Calculated properties

formula, space group, functional, remark, formation energy [eV per atom], experiment
NbO₄Sb, Cmmm, DFT (PBEsol), -, -1.98, -
Ag₂Se₂Tl, I4/mmm, vdW-DF-cx, -, -0.14, -
Ba₂CoF₁₀Mg₂, C2/m, PBE+U, -, -3.70, -
MoSe₈Ta₂W, P3m1, PBE+D3(BJ), -, -0.70, -
HfNb3O8, Pmmm, vdW-DF-C09, doubtful: it includes the strain energy of another functional's geometry, -3.00, -
beta-Ge3N4, P63/m, DFT (PBE), -, 0.00, Ge3N4 (phase not stated): formation enthalpy = -65.3 kJ/mol (298 K)
LiS₃Ta, R3c, DFT (PBEsol), doubtful: it includes the strain energy of another functional's geometry, -1.00, -
Al₄SSe₃, P3m1, PBEsol+D3(BJ), doubtful: it includes the strain energy of another functional's geometry, -0.66, -